* a-InGaO (In:Ga = 1:5), O atom (bonded to 3 Ga; 3.44 Å from the defect) at an O vacancy (charge +2; the missing O was bonded to 2 In and 2 Ga; nearest metals Ga at 1.7 Å, Ga at 2.2 Å, In at 2.5 Å, In at 2.9 Å and Ga at 3.1 Å): DFT (r2SCAN) (remark: not checked against measurements; a learned potential made the glass; includes a lasting rearrangement of the glass; without the cell's charged background, about 0.2 eV higher per unit of positive charge; with the core hole its sign may differ) initial-state chemical shift of the O 1s binding energy from its mean in the defect-free film -0.01 eV, ΔEB(O 1s, initial state) with respect to the same site in the defect-free cell -0.45 eV